{"compound": "In9Ga3Se6Te5S", "space_group": "P31m", "method": "PBE+D3", "remark": "doubtful: it includes the strain energy of another functional's geometry", "energy of mixing from In3GaSe2S2 and In3GaSe2Te2 in the P3m1 structure [meV/atom]": 0.006}